NbSnS2Se2 (P-6m2, No. 187), at 1 GPa
functional: r2SCAN+D3(BJ)
ΔV/V0: -2.421 %

Al3PAs2 (P3m1, No. 156), at 6 GPa
functional: r2SCAN meta-GGA
ΔV/V0: -6.270 %